crystal & system & functional & remark & log10 of the uptake rate on TiN(100) over that on SiO2 (250 °C) \\
\hline
bare (100) face of TiN vs. amorphous SiO$_{2}$ with 4.1 OH per nm² & initial uptake of MoCl5 after the inhibitor bis(dimethylamino)dimethylsilane (100 Pa; a layer with a one-molecule gap in each cell wherever it stays), partial pressure of the precursor: 10 Pa & transition-state theory on rev-vdW-DF2//r²SCAN+rVV10 (no better than guessing on published processes) & this method missed its lab check on sticking probabilities; first steps on ideal surfaces, not a film's selectivity; one patch of a glass that a learned potential made; the slab has a lower form; this approach missed its lab check on selectivity & 6.9 \\